First-principles data

1. LaPd2Sb2 (P4/nmm), neutral Sb vacancy (V_Sb) (5-fold site), cell size N_atoms = 30: DFT (PBEsol) near-Fermi-level density of states (DOS, window half-width ≈ 0.4 eV) 0.499 states/eV per atom
2. PtPdZn2 (Pmmm): DFT (PBEsol) formation enthalpy -0.58 eV atom⁻¹
3. RbNa3Li4O4 (Pm): DFT (PBEsol) computed band gap 2.48 eV
4. monoclinic copper(II) fluoride, (001) facet, t_film = 9.4 Å: DFT (PBE) mean distance to the closest neighbouring atom 1.898 Å, film thickness measured between the outermost atomic centers 9.045 Å, closest atom–atom distance 1.889 Å
5. NaCu4O4 (P-3m1): DFT (PBE) ρ 4.790 g/cm³, mean distance to the closest neighbouring atom 1.974 Å, a-axis lattice constant 3.231 Å, mean interatomic distance between oxygen and its 4 nearest neighbouring atoms 2.129 Å
6. KSbSe2 (P2/c), (001) surface, 18.8 Å film: PET-MAD-S 1.6 (machine-learned potential) E_surf 0.15 J m-2
7. claudetite (As2O3) (P21/c), sheet, 2 layers: HSE06@PBE computed band gap 5.18 eV [experimental value: bulk As2O3 (monoclinic, P21/c): band gap = 4.0 eV]
8. D0a NbNi3: DFT (r2SCAN) near-Fermi-level density of states (DOS, window half-width ≈ 0.2 eV) 0.637 states/eV per atom